DFT results

With HSE06, we obtain for Ir1 Mg1 Sc2 [P4/mmm, No. 123] a density of states within about 0.2 eV of the Fermi level of 0.405 states/eV per atom.
Calculations on germanium-site gallium in Ba2 Fe1 Ge2 O7 [P-42_1m, No. 113] (site fraction 1/8) with r2SCAN yield a net spin moment of the cell of 17 μB and a largest spin moment on one atom of 3.579 μB.